DFT results

Formula, Space group, Case, Functional, Remark, Result
orthorhombic NbWAl, Cmcm, -, DFT (PBEsol), -, lowest zone-centre optic mode frequency (negative when imaginary) 63.80 cm-1; electron-phonon coupling strength λ 0.282; electronic MFP λ_e (T = 300 K) 10.80 nm
trigonal YSc₄InN₆, P3̄m1, -, vdW-DF-C09, -, calculated band gap 0.3 eV
triclinic ZnIn₃AsTe₄, P1, -, r2SCAN meta-GGA, -, average electron effective mass 0.10 m_0
orthorhombic Sn₂Si₄GeC, Cmm2, -, HSE06 hybrid DFT, doubtful: it includes the strain energy of another functional's geometry, heat of formation 0.4 eV/atom
tetragonal Al₂AsSb, P4/nmm, -, SCAN, doubtful, mean density of states in a window of roughly ±0.2 eV centred on E_F 0.364 states/eV per atom
monoclinic ZnGe, C2/m, -, DFT (PBEsol), -, heat of formation 0.2 eV/atom
rhombohedral LuC₃O₆H₃, R3m, -, r2SCAN meta-GGA, -, cell length a 10.24 Å; lattice constant c 3.912 Å; ρ 4.345 g/cm³; mean nearest-neighbour (NN) spacing 1.264 Å
trigonal Ga₂AlNAs₂, P3m1, -, PET-OMAD-S (machine-learned potential), -, "elastic stiffness constant C44 34.51 GPa; Poisson's ratio from the Hill-averaged bulk and shear moduli 0.318; H_V (empirical estimate) 5.095 GPa; longitudinal sound speed in the polycrystalline material 5.099 km/s; speed of sound (shear waves, polycrystal) 2.632 km/s; Debye temperature derived from elastic moduli 330.1 K"
trigonal Li₂LaAgI₆, P3̄m1, -, HSE06 hybrid DFT, -, calculated band gap 4.0 eV
Mg3Y3RhSi2, P-62m, -, r2SCAN meta-GGA, -, "300 K lattice-scattering resistivity in the basal plane 37.99 micro-ohm cm; ρ_c (phonon-limited, 300 K) 46.61 micro-ohm cm; electron-phonon coupling strength λ 0.287; electronic MFP λ_e (T = 300 K) 6.911 nm"
Na2HfWO6, R-3, -, DFT (PBEsol), doubtful: two programs disagree under PBEsol, lowest zone-centre optic mode frequency (negative when imaginary) 22.66 cm-1
orthorhombic BaAgZn₂Ga, Imm2, -, HSE06 hybrid DFT, -, calculated band gap 0.0 eV
trigonal Sb₃GaP₄, P3m1, -, HSE06 hybrid DFT, -, calculated band gap 0.7 eV
tetragonal Au₃GaBi₂, I4/mmm, -, HSE06 hybrid DFT, -, calculated band gap 0.0 eV
Sc6Ir3Ni2Pd, Cmmm, -, HSE06 hybrid DFT, -, calculated band gap 0.0 eV
SrMg2Bi2, I4/mmm, +1% biaxial strain in the (001) plane, DFT (PBEsol), without LO-TO splitting, top zone-centre optical mode 236 cm-1
LiCuInAlTe2S2, P1, -, vdW-DF2, -, average electron effective mass 0.17 m_0
monoclinic SiAs, C2/m, -, rVV10, -, lowest zone-centre optic mode frequency (negative when imaginary) 66.42 cm-1
rhombohedral MgZn₃Ge₂O₈, R3̄m, -, HSE06 hybrid DFT, -, hole effective mass m_h* harmonically averaged over directions 1.172 m_0; energy relative to the composition-weighted average of Mg₂GeO₄ and Zn₂GeO₄ in their Fd3̄m forms -2.201 meV atom⁻¹
orthorhombic FeB₂, Pnma, at a pressure of 10 GPa, r2SCAN meta-GGA, -, maximum first-shell bond length around boron 2.189 Å; relative volume variation -2.846 %
tetragonal Hf₄AlP, I422, -, DFT (PBEsol), -, volume per atom 18 Å³ per atom
rhombohedral Re₄S₄Te₃Se, R3m, "+1% (0001) biaxial strain, out-of-plane dimension fixed", rev-vdW-DF2, -, mean density of states in a window of roughly ±0.4 eV centred on E_F 0.113 states/eV per atom; strain energy per atom 2.634 meV atom⁻¹; average in-plane stress (σ_xx + σ_yy)/2 (tensile > 0) 1.937 GPa
cubic Li₂CdIn, F4̄3m, lattice parameters set to Li₂IrIn values, WC, -, calculated band gap 0.0 eV
LaC3O6H3, R3m, on the lattice of LuC3O6H3, r2SCAN meta-GGA, -, calculated band gap 4.4 eV
TiRhAu, C2/c, -, HISS, -, Debye temperature derived from elastic moduli 258.0 K
SrPb2Bi, P4/mmm, +1.6% biaxial strain in the (110) plane, sX-LDA, doubtful, mean density of states in a window of roughly ±0.2 eV centred on E_F 0.510 states/eV per atom
tetragonal CrNi₄, I4/m, -, HSE06 hybrid DFT, -, mean density of states in a window of roughly ±0.4 eV centred on E_F 0.661 states/eV per atom; ω_max(Γ) of the simulation cell 289.7 cm-1
orthorhombic Al₄GaAs₅, Imm2, -, DFT (PBEsol), doubtful, average electron effective mass 0.32 m_0
monoclinic AlInSi₂O₇, C2, -, PBE0, -, calculated lowest direct bandgap 6.220 eV
monoclinic Sc₃Hf₂ZrNi₆, C2/m, -, r2SCAN meta-GGA, -, ρ 8.201 g/cm³; mean nearest-neighbour (NN) spacing 2.714 Å; cell length a 8.936 Å; unit cell dimension b 6.316 Å; lattice constant c 7.102 Å; conventional unit-cell parameter β 109.1 deg
NiAs-type MgSe, P63/mmc, -1.5% biaxial strain in the (0001) plane, r²SCAN+D3(BJ), -, volume per atom 20 Å³ per atom
hexagonal Cu₃Ag, P6̄m2, -, HISS, -, lowest zone-centre optic mode frequency (negative when imaginary) 54.27 cm-1